Calculated properties

[DFT (r2SCAN)] a-InGaZnO4 (cooling rate 270 K/ps), O atom (neighbours Zn at 1.86 Å (which has 3 O), Ga at 1.92 Å (4 O), Zn at 2.14 Å (5 O), In at 2.27 Å (5 O); 3.47 Å from the defect) at an O vacancy (charge +2; the missing O was bonded to 1 In and 2 Zn; nearest metals Zn at 2.6 Å, Zn at 2.7 Å, In at 3.1 Å, Zn at 3.5 Å and Ga at 3.6 Å) (remark: not checked against measurements; a learned potential made the glass; includes a lasting rearrangement of the glass; without the cell's charged background, about 0.2 eV higher per unit of positive charge; with the core hole its sign may differ): ΔE_B(O 1s, initial state) with respect to the pristine-film O average = 0.94 eV, initial-state O 1s core-level shift (CLS) from the same atom's binding energy in the pristine structure = 0.62 eV